Computed values

Calculations on the reaction O-SiMe3* + HfCl4 → O-HfCl3* + SiMe3Cl (inhibitor's displacement; following O-H* + SiMe3(NMe2) → O-SiMe3* + HNMe2; the grafted Si is bonded to one O of the surface) on hydroxylated (101) surface of α-cristobalite SiO₂, 4.9 OH nm⁻², all single silanols (1.63 nm² supercell) with r²SCAN+rVV10 (remark: not checked against measurements) yield an activation barrier (from the adsorbed state) of 1.96 eV, a transition-state energy (relative to the separated reactants) of 0.86 eV, a reverse barrier (from the adsorbed products) of 1.54 eV and an overall barrier (largest rise from any state to a later one, desorption included) of 1.96 eV.

Calculations on the etch step (*Si)2(*SiH)SiH + HBr(g) → (*Si)2SiHBr + *SiH2 (HBr breaking the Si-Si dimer bond) on Si(100) 2×1 with both atoms of every dimer bearing one H (1.18 nm² supercell) with ωB97M-V//r²SCAN+rVV10 (remark: r2SCAN+rVV10 missed its lab check on barriers) yield an activation barrier (from the adsorbed state) of 1.34 eV, a transition-state energy (relative to the separated reactants) of 1.19 eV, a reverse barrier of 2.24 eV and an overall barrier (largest rise from any state to a later one) of 1.34 eV.